First-principles data

According to r2SCAN+rVV10 with HSE06 band edges, the tetragonal PrOBr(001)/cubic InP(100) heterojunction (remark: 4f levels left out) has a VBO (PrOBr relative to InP) of -2.49 eV and a CBO (PrOBr relative to InP) of 1.51 eV.

At the r2SCAN+rVV10 with HSE06 band edges level, the cubic SrO(100)/orthorhombic Y3GaO6(110) heterojunction shows a VBO (SrO relative to Y3GaO6) of 1.14 eV and a CBO (SrO relative to Y3GaO6) of 0.481 eV.

According to r2SCAN+rVV10, hexagonal Na3P(0001) on a hexagonal MoTe2(0001) substrate has a work of separation of 0.372 J/m2, a closest atomic contact across the interface of 3.17 Å and a dipole-induced potential shift at the interface of -1.63 eV.

According to r2SCAN+rVV10, cubic LuMg(100) on an orthorhombic NiSi(001) substrate has a work of separation of 3.77 J/m2, a closest atomic contact across the interface of 2.57 Å and a contact potential of -1.54 eV.

At the r2SCAN+rVV10 with HSE06 band edges level, Fm-3m K2O(110) on I-42d CuGaSe2(110) shows a VBO (K2O relative to CuGaSe2) of -0.733 eV and a CBO (K2O relative to CuGaSe2) of 1.12 eV.

According to r2SCAN+rVV10 with HSE06 band edges, P21/c NdSe2(10-2) on R-3m RbSmSe2(10-14) (remark: 4f levels left out) has a VBO (NdSe2 relative to RbSmSe2) of 0.987 eV and a CBO (NdSe2 relative to RbSmSe2) of -1.08 eV.

According to r2SCAN+rVV10, D0a Cu3Al(100) on a tetragonal HgCdTe2(100) [zincblende (110)] substrate has a closest atomic contact across the interface of 2.55 Å and a dipole-induced potential shift at the interface of 0.601 eV.

According to r2SCAN meta-GGA, the (110) surface of cubic indium digermanate (In2Ge2O7) (Fd-3m) has a surface energy σ of 1.31 J/m2.